hybrid DFT (HSE06) gives AgCr3O8 in #12 a calculated least direct gap of 2.89 eV, a density of 3.86 g/cm³ and an energy above competing phases of 52 meV/atom.

DFT-PBEsol predicts that Hf12TiN7 in R-3 has a net magnetic moment of 0.0 μB per atom.